Relaxed structures from a DFT study of cleavage through a sheet of Mn on Co sites in the (111) plane of CoSi2 (Fm-3m); fluorite-type structure, 2.05 Mn per nm² or 1 per 4 primitive cells of the plane, neutral cell, cut between atomic planes 1.53 Å apart, with Si outermost on both sides

They can include metastable forms, forms that only their symmetry keeps from distorting, and reference structures, such as a clean host or a free molecule. Many lattices were held, and may come from another functional. Learned potentials proposed many of the starting structures, and made any amorphous part.

A slab (15 Co, 1 Mn and 32 Si atoms, net moment 3.3 μB), relaxed in r2SCAN with the first 16 atoms held:
48
Lattice="7.5133 0 0 3.7567 6.5068 0 0 0 23.2" pbc="T T F"
Co 3.757 2.169 10.084
Co 7.514 2.169 10.084
Co 5.635 5.422 10.084
Co 9.392 5.422 10.084
Si 0 0 10.851
Si 3.757 0 10.851
Si 1.879 3.253 10.851
Si 5.635 3.253 10.851
Si 3.757 2.169 12.385
Si 7.514 2.169 12.385
Si 5.635 5.422 12.385
Si 9.392 5.422 12.385
Co 0 0 13.151
Co 3.757 0 13.151
Co 1.879 3.253 13.151
Co 5.635 3.253 13.151
Si 0 0 6.374
Si 5.637 3.254 6.385
Si 9.39 3.254 6.385
Si 7.514 6.504 6.385
Co 1.879 1.084 7.028
Co 5.635 1.084 7.028
Co 3.757 4.337 7.028
Co 7.514 4.337 7.04
Si 3.757 2.169 7.789
Si 7.514 2.167 7.787
Si 5.634 5.422 7.787
Si 9.393 5.422 7.787
Si 1.88 1.085 9.326
Si 5.634 1.085 9.326
Si 3.757 4.336 9.326
Si 7.514 4.337 9.334
Si 1.884 1.087 13.898
Si 5.63 1.087 13.898
Si 3.757 4.332 13.898
Si 7.514 4.337 13.957
Si 0 0 15.409
Si 5.641 3.256 15.439
Si 9.387 3.256 15.439
Si 7.514 6.5 15.439
Co 1.883 1.086 16.196
Co 5.631 1.086 16.196
Co 3.757 4.333 16.196
Mn 7.514 4.337 16.604
Si 3.757 2.169 16.801
Si 7.514 1.987 16.948
Si 5.478 5.513 16.948
Si 9.549 5.513 16.948

A periodic cell of the crystal with a sheet of the guest (Co15MnSi32, net moment 2.3 μB), relaxed in r2SCAN with its height free:
{"group": "R-3m", "cell": {"a": 7.513, "c": 36.884}, "sites": [["Co", "3b", 0, 0, 0.5], ["Co", "6c", 0, 0, 0.25], ["Co", "9d", 0, 0.5, 0.5], ["Co", "9e", 0, 0.5, 0], ["Co", "18h", 0.0012, 0.5006, 0.2496], ["Mn", "3a", 0, 0, 0], ["Si", "6c", 0, 0, 0.0644], ["Si", "6c", 0, 0, 0.1874], ["Si", "6c", 0, 0, 0.3124], ["Si", "6c", 0, 0, 0.4377], ["Si", "18h", 0.0001, 0.5, 0.8128], ["Si", "18h", 0.0007, 0.5004, 0.4376], ["Si", "18h", 0.0008, 0.5004, 0.9371], ["Si", "18h", 0.0081, 0.5041, 0.3119]]}
